Computed values

Calculations on F11HK4OSi2(102) in P2_12_12_1 with r2SCAN yield a specific surface energy of 0.20 J m⁻².
Calculations on the (010) surface of Be3Al6GeSi2N12 in Pc with r2SCAN yield a specific surface energy of 1.84 J m⁻².
With r2SCAN, we obtain for the (10-11) surface of BiTiOsO6 in R3 (remark: perhaps lowered by a distortion) a specific surface energy of 0.91 J m⁻².
Calculations on Co3GaSi2Zr3(10-10) in P-62m with r2SCAN yield a specific surface energy of 2.33 J m⁻².
With r2SCAN, we obtain for CNTa2(105) in I4_1/amd a specific surface energy of 1.92 J m⁻².
Calculations on Fe9Si(10-14) in R-3m with r2SCAN yield a specific surface energy of 2.59 J m⁻².
Calculations on F4Mo2O(100) in Cc with r2SCAN+U (remark: may be polar) yield a specific surface energy of 1.14 J m⁻².
With r2SCAN, we obtain for ClO4PSn(110) in C2/c a specific surface energy of 0.59 J m⁻².
Calculations on the (210) surface of Ti4MnAl3 in P4/mmm with r2SCAN yield a specific surface energy of 2.02 J m⁻².
Calculations on the (112) surface of MgB2C2 in Cmce with r2SCAN yield a specific surface energy of 1.87 J m⁻².
With r2SCAN, we obtain for Al2LiMn(331) in Fm-3m a specific surface energy of 1.27 J m⁻².
With r2SCAN, we obtain for N3Nb2(101) in Pnma a specific surface energy of 1.71 J m⁻².
Calculations on the (11-24) surface of BaGeIrO6 in P-31c with r2SCAN yield a specific surface energy of 0.62 J m⁻².
Calculations on the (201) surface of W2Fe6C in Pmmm with r2SCAN yield a specific surface energy of 2.56 J m⁻².
With r2SCAN, we obtain for O5RhSr2(100) in Pna2_1 a specific surface energy of 0.81 J m⁻².
Calculations on NbO8V7(211) in I-42m with r2SCAN yield a specific surface energy of 1.44 J m⁻².
With r2SCAN, we obtain for Ba4FMn2O11SbTa(100) in Cmc2_1 a specific surface energy of 0.99 J m⁻².
Calculations on As2CrVZr2(010) in Pmc2_1 with r2SCAN yield a specific surface energy of 1.94 J m⁻².
With r2SCAN, we obtain for Cr6Ge6MgTi5(211) in Amm2 a specific surface energy of 1.78 J m⁻².
Calculations on HN2SiTa(01-13) in P3m1 with r2SCAN+rVV10 (remark: may be polar) yield a specific surface energy of 2.07 J m⁻².
With r2SCAN, we obtain for cubic perovskite NaO3Sb(310) (remark: perhaps lowered by a distortion) a specific surface energy of 1.37 J m⁻².
With r2SCAN+rVV10, we obtain for the (101) surface of InSn2As in Pmmn a specific surface energy of 0.71 J m⁻².
Calculations on the (110) surface of Mn4PdPt3 in I4/mmm with r2SCAN yield a specific surface energy of 1.99 J m⁻².
With r2SCAN, we obtain for Be3CuTi2(11-22) in P6_3/mmc a specific surface energy of 2.35 J m⁻².